DFT results

When the LaIrAl (10-10) surface (P-62m) (6.1 Å film) is calculated with TM, the E_vac − EF is 2.7 eV.
When the HfWN (11-20) surface (P3m1) (6.2 Å film) is calculated with HSE06, the E_vac − EF is 3.2 eV.